Computed values

r2SCAN+rVV10 run on Tl3Sc3TiSe8 (#166) finished: electrons per atom (filled shells, Tl 6s) = 1.9, band centre from the valence band top (filled shells, Tl 6s) = -5.22 eV, electrons per atom (filled shells, Tl 6p) = 1.0, electrons per atom (filled shells, Sc 3d) = 1.6, electrons per atom (filled shells, Ti 3d) = 2.5, band centre from the valence band top (filled shells, Ti 3d) = -3.16 eV
r2SCAN run on Ti2FeCo (#225) finished: electrons per atom (filled shells, Ti 3d) = 2.9, band centre from the Fermi level (filled shells, Ti 3d) = -2.24 eV, electrons per atom (filled shells, Fe 3d) = 6.9, band centre from the Fermi level (filled shells, Fe 3d) = -1.93 eV, electrons per atom (filled shells, Co 3d) = 7.8, band centre from the Fermi level (filled shells, Co 3d) = -2.54 eV